First-principles data

FeS₆F₂ (P1̄), (012)-oriented surface, outermost layer S, subsurface F, from the bulk band edges
functional: hybrid DFT (HSE06)
electron affinity χ: 3.5 eV

AgLa₃GeS₇ (P6₃), (112̄0)-oriented surface, outermost layer a half-occupied layer of Ag₂Ge₂S₂, subsurface S, from the bulk band edges
functional: DFT (r2SCAN)
electron affinity χ: 3.5 eV

Li2La2Ti3O10 (I4/mmm), (101) surface, ending in half a plane of O over La, from the bulk band edges
functional: hybrid DFT (HSE06)
electron affinity χ: 2.7 eV

AlYBa₂O₅ (P2₁/c), (100)-oriented surface, outermost layer O, subsurface Ba, from the bulk band edges
functional: DFT (r2SCAN)
electron affinity χ: 1.5 eV